[DFT-r2SCAN] an extra Ge atom in amorphous Ni55W45, relaxed from the largest voids, mean over sites (remark: not checked against measurements; a learned potential made the glass): dissolution energy relative to bulk Ge = -0.17 eV
[DFT-r2SCAN] Pbca-Hf0.5Zr0.5O2 (antipolar orthorhombic polymorph), ε_xx = ε_yy = -1% referred to the polar phase's (011) plane, this phase's own lowest-energy orientation, one SQS realization, Hf16Zr16O64 (remark: not checked against measurements): energy above the polar Pca2_1 film = -15.8 meV per formula unit
[r²SCAN-D4//ωB97X-D3(BJ)] encounter complex for gas-phase conversion of IrHF5 and SiH4 into IrH2F4 and SiH3F by ligand exchange, quartet electronic state (remark: not checked against measurements; strong spin-orbit coupling is left out): relative enthalpy ΔH at 298 K (isolated reactants taken as zero) = -1.4 kJ/mol
[rev-vdW-DF2] sublimation 1/4 K4(OSiMe3)4(s) → KC3H9OSi(g), F-43c molecular crystal with 2 formula units in the primitive unit cell (remark: this method missed its lab check on differences between like compounds): vibrational zero-point energy of the vapour relative to the solid = -4.9 kJ/mol
[DFT-r2SCAN] cubic Sc2O3 in Ia-3, Mg_Sc–V_O, charge state +1, at the Sc site coordinated by 6 O at 2.08–2.16 Å (remark: such values missed their lab check): initial-state O 1s core-level shift ΔE_B with respect to the perfect crystal for the atom at 3.3 Å from the defect centre = 0.55 eV, initial-state O 1s core-level shift ΔE_B with respect to the perfect crystal for the atom at 4.4 Å from the defect centre = 0.29 eV, initial-state O 1s core-level shift ΔE_B with respect to the perfect crystal for the atom at 4.5 Å from the defect centre = 0.46 eV, initial-state O 1s core-level shift ΔE_B with respect to the perfect crystal for the atom at 4.7 Å from the defect centre = 0.55 eV, initial-state O 1s core-level shift ΔE_B with respect to the perfect crystal for the atom at 5.1 Å from the defect centre = 0.52 eV
[harmonic transition-state theory on RPBE//rev-vdW-DF2] SiH3N(CH3)2* → SiH2N(CH3)2* + H* step on CsCl-type RuSi(110) with Ru/Si termination and a CO precoverage of 6.2 nm⁻², simulation cell of 0.97 nm² in the surface plane (remark: the surface itself rearranges; may be too fast, as any rise to the separated fragments isn't counted): decadic logarithm of the reactive sticking coefficient at 300 °C in the absence of blocking by the layer = -15.3
[DD-PBE0 on HSE06 geometries] wurtzite AlN, Ge_Al–Si_Al, charge +1, spin 1/2, about Cs symmetry, nucleus: Si with 4 N at 1.72 to 1.80 Å, part of the defect, 3.22 Å from the atom with the most spin (remark: this charge is never the stable one; the isotropic part lacks core polarization): Fermi-contact hyperfine coupling a for silicon-29 = -0.94 MHz, ²⁹Si anisotropic hyperfine parameter b (with A∥ = a + 2b) = -3.23 MHz
[optB88-vdW//rev-vdW-DF2] SiH2CH3 adsorbed on Si-terminated IrSi(011) (axes b < a < c) precovered with 7.6 Si per nm², 1.57 nm² cell (remark: the same calculation in rev-vdW-DF2 missed its lab check on clean surfaces): E_form (ref. CH4(g), SiH4(g), H2(g)) = -0.58 eV, change in adsorbate binding energy from the clean surface (positive = weakened, negative = strengthened) = 0.61 eV
[B2GP-PLYP-D3(BJ)//ωB97X-D3(BJ)] the gas-phase dissociation SbCl3(NHMe2) → SbCl2(NHMe2) + Cl (remark: not checked against measurements): bond strength (BDE, 0 K) = 3.47 eV
[r²SCAN on r²SCAN+rVV10 geometries] amorphous phase of Si4O5N2, reaction Si-N + HCl → Si-Cl + H-N of one molecule with one Si-N bond, one representative scissile bond of 1.71 Å making angles of 113° and 119° at N, first shells: 1 O and 3 N around the attacked Si, 3 Si around the leaving N (remark: not checked against measurements; a learned potential made the glass): energy of the unreacted molecule adjacent to the bond vs. the isolated molecule and guest-free glass = 0.38 eV
[RPBE//rev-vdW-DF2] N2H4(ads) → NH2NH(ads) + H(ads) on Ru(0001) with 1.3 nm⁻² of preadsorbed 2,3-dimethylbutadiene, 1.59 nm² cell, dmbd: 2,3-dimethylbutadiene: forward barrier E_a,fwd, referenced to the adsorbed reactant = 0.95 eV, E_TS − E(separately adsorbed products) = 1.59 eV
[ωB97M-V/SMD//B3LYP-D4] aqueous oxidation of the Si-H bond of Si(CH3)3-H (a cluster model of hydrogen-rich SiC or SiCO) by HO2⁻, extra explicit H2O: 3, etchant: 1 mol/L, reaction type: multistep oxidation (remark: this method missed its lab check): electronic energy of the reactant complex relative to the isolated reactants = -22.0 kJ/mol, electronic energy change from the isolated reactants to the first TS (silicon–oxygen bond formation and hydrogen transfer) = 49.5 kJ/mol, ΔE_el (separated reactants → INT1 adduct) = 31.0 kJ/mol, ΔE(TS2, Si–H cleavage) relative to separated reactants = 44.0 kJ/mol, electronic energy of the second intermediate (bond cleaved, new group on the central atom) relative to the separated reactants = -10.7 kJ/mol, electronic energy of the third transition state relative to the separated reactants (H-O forms and O-O breaks) = 72.7 kJ/mol
[DD-r²SCAN] zinc blende GaAs, point defect Mo_i, μ_tot(q = +1) = 1 μB, μ_tot(q = 0) = 0 μB (remark: from an extrapolated curve; such barriers missed their lab check, and real ones can be far lower): classical barrier to hole trapping by the defect in charge state 0, from configuration-coordinate curves = 0.89 eV
[RPBE//rev-vdW-DF2] the reaction Al(Me-amd)Cl* → AlCl* + Me-amd* on Al/Cu-terminated η2-CuAl(001) (axes b < c < a), Me-amd: N,N'-dimethylacetamidinate (remark: the saddle has no imaginary mode on a rigid slab): forward barrier E_a,fwd, referenced to the adsorbed reactant = 0.72 eV
[harmonic transition-state theory on RPBE//rev-vdW-DF2] surface reaction HCOOH_ads → HCOO_ads + H_ads on Mo(321) with 3.0 × 10¹⁴ cm⁻² of preadsorbed (CH3)3CN, simulation cell of 1.67 nm² in the surface plane (remark: the layer rearranges into a lower form than its reference; the layer has a lower arrangement that the search missed; counts from the reactant's rearranged layer; the search may have missed a lower arrangement of the layer): log10(k_f/s⁻¹) at 200 °C = 6.4, log10(k_f/s⁻¹) at 300 °C = 7.6, log10(k_f/s⁻¹) at 400 °C = 8.4
[DFT-PBEsol] MgO in Fm-3m, N migration by the vacancy mechanism, path: the lowest for long-range travel, on O's site, paired with a vacancy of O, charge -1 (remark: a rival form or path lies close; not checked against measurements): lowest eigenvalue of the saddle-point elastic dipole tensor relative to the orientation-averaged ground state (positive for lattice expansion) = 3.4 eV, middle principal value of the elastic dipole difference between the transition state and the orientational average of the ground state, positive for expansion = 3.5 eV, largest eigenvalue of ΔP_ij = P_ij(saddle) − ⟨P_ij(ground state)⟩ averaged over orientations (positive for lattice expansion) = 21.3 eV